Al$_2$TeSe$_4$ (I4/m); MS2; conduction-band effective mass: 0.73 m_e
RbNa2H2F (I4/mmm); optB88-vdW (remark: doubtful); conduction-band effective mass: 0.59 m_e
ZnBiI (Cmcm); r2SCAN+D3(BJ) (remark: doubtful: the gap is so narrow that the bands may be inverted); conduction-band effective mass: 0.07 m_e
Cs$_2$LiAlH$_6$ (P$\bar{3}$m1); GGA-PBEsol; conduction-band effective mass: 0.43 m_e
CaMnBr6 (C2); r2SCAN+rVV10; conduction-band effective mass: 1.16 m_e
Sr3ZnO4 (Cmmm); GGA-PBEsol; conduction-band effective mass: 0.29 m_e
BeZnGeSiAs$_4$ (I$\bar{4}$); WC; conduction-band effective mass: 0.31 m_e
Pb2SnS2Se (P3m1); r²SCAN (remark: doubtful); conduction-band effective mass: 0.13 m_e
Ca$_2$SnTe$_2$Se (C2/m); GGA-PBEsol (remark: doubtful: it relaxed to a cell whose proportions differ from the given one's by over 8%); conduction-band effective mass: 0.24 m_e
Cs$_2$MgBrClI$_2$ (Immm); GGA-PBEsol; conduction-band effective mass: 0.38 m_e
ordered In$_{0.4}$Al$_{0.6}$P (I$\bar{4}$m2); DFT-LDA (remark: doubtful); conduction-band effective mass: 0.33 m_e
MgZn$_5$CdS$_7$ (Cm); GGA-PBEsol; conduction-band effective mass: 0.18 m_e
ordered BeGeP$_{1.5}$Sb$_{0.5}$ (C2); optB88-vdW; conduction-band effective mass: 0.34 m_e
CsHgBiF$_6$ (P3); r²SCAN; conduction-band effective mass: 2.02 m_e
Tl$_2$SBr$_3$Cl$_3$ (Fmm2); r²SCAN; conduction-band effective mass: 0.46 m_e
SbP$_3$O$_4$F$_4$ (P1); r2SCAN+D3(BJ); conduction-band effective mass: 0.93 m_e